DFT results

[DFT-HSE06] MgK2SnS4 (magnesium potassium tin sulfide) in P-42m (remark: doubtful: it includes the strain energy of another functional's geometry): formation energy from the elements = -1.0 eV per atom
[DFT-PBEsol] CeNiGe (cerium nickel germanide) in P63/mmc: formation energy from the elements = -0.7 eV per atom